| Crystal | Symmetry | System | Method | Remark | Result |
|---|---|---|---|---|---|
| PtPd2Ni5Si4 | Pm | As substituting for Si (next to 5 Ni, 2 Pd and 2 Pt), 1 in 8 | vdW-DF-cx | doubtful: it includes the strain energy of another functional's geometry | substitution energy 1.3 eV |
| Nb₂Si₃C₅ | P3m1, no. 156 | - | r²SCAN | - | density of states within about 0.4 eV of the Fermi level 0.325 states/eV per atom |
| Sb₃Se₄ | - | two-dimensional (2D) nanosheet | r²SCAN | - | work function 4.6 eV |
| Ti2Ag3AuGa2 | P4mm | - | GGA-PBEsol | - | density of states within about 0.4 eV of the Fermi level 0.676 states/eV per atom; spin polarisation near the Fermi level -0.85 %; largest spin moment on one atom 0.702 μB; energy of mixing from TiAu2Ga and TiAg2Ga in the P4/mmm structure -7.489 meV/atom |
| Mn2Ni3Ge | R-3m | - | GAM | - | density of states within about 0.4 eV of the Fermi level 0.632 states/eV per atom; spin polarisation near the Fermi level -28.50 %; largest spin moment on one atom 3.926 μB |
| platinum gallium silicide (Pt₆Ga₈Si) | R3̄, no. 148 | - | r2SCAN+SOC | doubtful: it includes the strain energy of another functional's geometry | formation energy -0.6 eV per atom |
| In3Al2P4As | C2 | (100) surface, 9.1 Å film | HSE | - | ionization energy 4.9 eV |
| vanadium phosphide (V₅P₃) | P6₃/mcm, no. 193 | Va_V× (15-fold site), 32-atom cell, P-rich | DFT-LDA | doubtful: it includes the strain energy of another functional's geometry | formation energy 0.6 eV |